We ran r²SCAN+U+rVV10 on the (111) facet of Cr1 F6 Na1 (Pnma, orthorhombic) and found that its surface formation energy is 0.27 J/m2. When GdTaO4 (P2/c) is calculated with hybrid DFT (HSE06), the theoretical E_gap is 5.66 eV. When RbSc13Ti6S32 (P2/m) is calculated with r²SCAN+rVV10, the cell volume per atom is 22.3 Å3/atom. When Li1 P1 Sn1 (P63mc, hexagonal) is calculated with r²SCAN+rVV10, the formation energy is -0.36 eV/atom. We ran DFT (r2SCAN) on the (001) facet of Na2W2O7 (sodium ditungstate) (Cmce, orthorhombic) and found that its valence band maximum below the vacuum level is 7.03 eV. When C3 Sc1 Ta2 (P-3m1, trigonal) is calculated with DFT (r2SCAN), the bulk modulus K is 273 GPa. We ran r²SCAN+rVV10 on ordered ThCd0.5Zn0.5AsN (P2/m, monoclinic) and found that its formation energy is -1.28 eV/atom. We ran DFT (r2SCAN) on the (100) facet of Al1 Si1 Zr2 (Amm2, orthorhombic) and found that its surface formation energy is 1.96 J/m2. We ran hybrid DFT (HSE06) on ordered Hg0.3125Cd0.6875P2 (P1, triclinic) and found that its theoretical minimum vertical gap between the valence and conduction bands is 1.11 eV and its theoretical fundamental gap including spin–orbit effects is 1.11 eV. When Ac1 Ba16 F1 O47 Sn15 (P1, triclinic) is calculated with B3LYP, the theoretical E_gap is 2.82 eV. When Pb1 Se4 Sr3 (Pm-3m, cubic) (carriers: holes) is calculated with hybrid DFT (HSE06), the smallest principal hole effective mass (HSE06) is 0.14 m0, the largest principal hole effective mass (HSE06) is 0.14 m0, the assured valence-band density of states effective mass at the HSE06 level is 0.13 m0, the hole Fermi surface complexity factor (HSE06) is 0.8, the assured HSE06 complexity factor for holes is 0.8 and the HSE06 minimum direct VB1–VB2 splitting near the VBM is 1.15 eV. We ran DD-r²SCANH with spin-orbit coupling on Sr2La3In2TaO12 (P-1) and found that its theoretical E_gap is 5.48 eV.